| Formula | Space group | Case | Method | Remark | Result |
|---|---|---|---|---|---|
| InGaAlSb3 | P3m1 | (11-20) surface, 4.4 Å film | SCAN | doubtful: it includes the strain energy of another functional's geometry | surface energy γ 0.5 J/m² |
| HfMoN2 | P-6m2 | (11-20) surface, 7.4 Å film | PBE | - | density of electronic states g(E) within roughly 0.2 eV on either side of the Fermi level 0.565 states/eV per atom |
| tetragonal TaMoN | P4/nmm | O replacing N (ON), on 1 of 8 sublattice sites | r2SCAN | - | cell parameter a 3.086 Å; unit cell dimension c 7.829 Å; average of the 6 shortest interatomic distances from the doping site 2.273 Å; volumetric strain based on volume per atom 0.301 % |
| WTiSi2 | P-6m2 | (010) surface, 7.4 Å film | r2SCAN | - | density of electronic states g(E) within roughly 0.2 eV on either side of the Fermi level 0.756 states/eV per atom |
| rhombohedral LaGaO3 | R-3c | (11-20) surface, 11.2 Å film | PBE | - | average nearest-neighbor distance 2.047 Å; slab thickness between the outermost nuclei 10.35 Å; shortest interatomic distance d_min 1.905 Å |
| ThTl3 | - | film with its surfaces parallel to the (111) planes, approximately 11 Å thick | rev-vdW-DF2 | - | work function 3.9 eV |
| GaAl4P4As | R3m | - | HSE06 | - | calculated direct gap Eg,dir 2.742 eV |
| orthorhombic PtSn4 | Ccce | - | r²SCAN+rVV10 | doubtful: it includes the strain energy of another functional's geometry | heat of formation -0.3 eV atom⁻¹ |